DFT results

At the hybrid DFT (HSE06) level, NaBaHgBi (F-43m) (+1.5% equibiaxial strain in (111)) shows a calculated energy band gap of 1.0 eV. According to DFT (LDA), As2O3 (R3m) (remark: doubtful: it relaxed to a cell whose proportions differ from the given one's by over 8%) has a calculated energy band gap of 2.2 eV. Measurements on As2O3 (monoclinic, P21/c) find a band gap of 4.0 eV. According to hybrid DFT (HSE06), TaRu3O8 (R-3) has a calculated energy band gap of 0.0 eV. According to mBEEF, MgBeSi2As4 (I-4) has a conduction-band effective mass of 0.38 m_0.